Simulation summary

C₃Si₂Ti (P3m1) was studied in TPSS (remark: doubtful), where its directionally averaged hole effective mass (harmonic mean) equals 0.760 m_e. Within PBEsol+D3, Sr2AuP (Fm-3m) is found to have a directionally averaged hole effective mass (harmonic mean) of 0.146 m_e, a polycrystalline shear modulus in the Voigt-Reuss-Hill approximation of 32.44 GPa, a VRH-averaged elastic modulus E of 80.96 GPa, an elastic tensor component C11 of 113.5 GPa and an elastic tensor component C12 of 23.49 GPa. Within MVS, Mg₂Se₄TeZn₃ (R3m) is found to have a directionally averaged hole effective mass (harmonic mean) of 0.519 m_e. Within SCAN+rVV10, CsKRb₂S₂ (P4̄m2) is found to have a directionally averaged hole effective mass (harmonic mean) of 2.384 m_e and a mixing energy relative to Rb₃KS₂ and Cs₃KS₂ in the P4̄m2 structure of 2.643 meV atom⁻¹. Within LDA (VWN), Be₂STe (P2/m) (remark: doubtful) is found to have a directionally averaged hole effective mass (harmonic mean) of 0.384 m_e. GaNi₂SbZr₂ (I4̄2d) was studied in GAM (remark: doubtful), where its directionally averaged hole effective mass (harmonic mean) equals 0.993 m_e. Br₂ITl₃ (Immm) was studied in r2SCAN meta-GGA (remark: doubtful), where its directionally averaged hole effective mass (harmonic mean) equals 0.406 m_e. Al₄BiInSb₄ (Cm) was studied in DFT (PBEsol), where its directionally averaged hole effective mass (harmonic mean) equals 0.111 m_e, its polycrystalline shear modulus in the Voigt-Reuss-Hill approximation equals 26.01 GPa, its VRH-averaged elastic modulus E equals 66.36 GPa, its Voigt-Reuss-Hill Poisson ratio ν_VRH equals 0.276 and its longitudinal acoustic velocity (polycrystalline average) equals 4.111 km/s.